According to PW91, the (101) facet of Hf2N2O (I4/mmm) (11.2 Å thick film) has an electron affinity χ of 2.7 eV.
At the r2SCAN meta-GGA level, the (11-20) facet of AgCaAs (P63/mmc) (6.6 Å thick film) shows a surface energy of 1.0 J m⁻².
At the DFT (PBEsol) level, the (010) facet of BaSb2 (C2/m) (7.7 Å thick film) (remark: doubtful: it includes the strain energy of another functional's geometry) shows a surface energy of 0.4 J m⁻².
According to DFT (PBE), SnSb (I-4m2) has a DOS within ~0.2 eV of E_F of 0.513 states/eV per atom.
At the DFT (PBEsol) level, an oxygen-on-chlorine substitution in InLiCs2Cl6 (Fm-3m) (doped with 8.33% oxygen) shows a lattice parameter a of 10.15 Å, a ⟨d⟩ from the doped site to its 2 NNs of 2.030 Å and a per-atom volume change ΔV/V_0 of -1.871 %.
According to RPBE, Ag3Ca3As2P (P-62m) has an average volume per atom of 22 Å³ per atom.
According to SevenNet-0 (machine-learned potential), AlScYN3 (P3m1) has a min. optical phonon freq. at Γ (imag. as negative) of 145.3 cm-1.
As measured, CdTe (F-43m) has an ionisation energy of 5.8 eV. According to optB88-vdW, the (11-20) facet of wurtzite CdTe (6.9 Å thick film) has a VBM depth below vacuum of 5.6 eV.
As measured, SiO2 (amorphous) has an electron affinity of 0.9 eV (298 K). According to DFT (PBEsol), the (0001) facet of alpha-quartz SiO2 (P3121) (9.2 Å thick film) has an electron affinity χ of 4.8 eV.
According to DFT (PBEsol), Al8P4SbAs3 (R3m) has a CBM effective mass of 0.27 m_e.
According to DFT (PBE), the (10-11) facet of MoCo6Si6 (P6/mmm) (3.7 Å thick film) has a DOS within ~0.2 eV of E_F of 1.101 states/eV per atom.
According to DFT-LDA, Ga6Al12P3SiAs14 (P31m) has a calculated energy gap between occupied and unoccupied states of 0.000 eV.